Na3AgH4O4 (Cm, no. 8) by DFT-PBEsol (remark: doubtful) -> directional harmonic mean hole mass ⟨1/m_h*⟩⁻¹ 2.696 m_e
Bi3TiTe6, sheet by DFT-PBEsol -> mean nearest-neighbour distance 2.918 angstrom, z_max − z_min of the atomic positions 7.304 angstrom, a 4.194 angstrom, lattice parameter b 7.480 angstrom, mean distance between the titanium site and the 6 closest atoms 2.845 angstrom